Calculated properties

With r2SCAN+rVV10//rev-vdW-DF2, we obtain for the reaction MoCl₅* + Al* → MoCl₄* + AlCl* on Mo(110) precovered with 14.3 Al per nm² (simulation cell of 1.12 nm² in the surface plane) (remark: the same calculation in rev-vdW-DF2 missed its lab check on clean surfaces' barriers; it may split as it lands; a lower path, on which other bonds change too, may exist) an activation barrier from the separately adsorbed reactants of 1.00 eV.